Computed values

- a single Rh adatom at an A step (with a square microfacet) of Al(111): r2SCAN+rVV10 (remark: the adatom is metastable, as it's lower once it enters or rearranges the surface) distance to the nearest Al atom (at the step's foot) 2.34 Å, magnitude of its Hirshfeld spin moment (at the step's foot) 0.00 μB